Calculated properties

K2CdAsH (space group P21/m, #11), neutral O at an interstitial site, 30-atom simulation cell, with respect to the elemental phases; MACE-MPA-0 (machine-learned potential); ΔE_f: -3.7 eV